Computed values

PW91 run on Ge2SSe (space group Cc) finished: m_e* = 0.25 m_e
revPBE run on InYAl2N4 (space group P3m1) finished: m_e* = 0.22 m_e
PBE+D3 run on Ga4TeSeS2 (space group P3m1) finished: m_e* = 0.13 m_e
rev-vdW-DF2 run on SnPbO2 (space group Cmc21), biaxially strained by +4.5% in the (001) plane finished: m_e* = 0.30 m_e
DFT (r2SCAN) run on InGa4P5 (space group I-4m2), using the InGa4As5 cell parameters finished: m_e* = 0.07 m_e
PBE+D3(BJ) run on W3MoS6Te2 (space group Pm), +1.5% biaxial strain in the (001) plane, other dimensions held finished: m_e* = 0.66 m_e
GFN1-xTB (tight binding) run on rhombohedral WS2, biaxially strained by -3.6% in the (0001) plane finished: m_e* = 0.60 m_e
mBJ run on SnGe2SiO8 (space group Pmmm) finished: m_e* = 0.30 m_e
DFT (PBEsol) run on In2GeSiO7 (space group Cm), +3.6% biaxial strain in the (001) plane, other dimensions held finished: m_e* = 0.26 m_e
PW91 run on Sn2Ge2SSe3 (space group Pm) finished: m_e* = 0.23 m_e
DFT-LDA run on MgBi2TiO6 (space group R-3) (remark: doubtful) finished: m_e* = 0.48 m_e
DFT (PBE) run on MgSc6HfO12 (space group C2), -1% biaxial strain in the (001) plane finished: m_e* = 0.78 m_e
DFT (PBEsol) run on Ga5AlP6 (space group P3m1) (remark: doubtful) finished: m_e* = 0.17 m_e
mBJ run on Cs2NaAlF6 (space group Fm-3m) finished: m_e* = 0.77 m_e
GFN1-xTB (tight binding) run on Ge5Si3 (space group R3m), [0001] axis strained uniaxially by +0.75% (remark: doubtful: the gap is so narrow that the bands may be inverted) finished: m_e* = 0.28 m_e
DFT-LDA run on HfZrGe2O8 (space group P2), using the HfZrTi2O8 cell parameters finished: m_e* = 0.59 m_e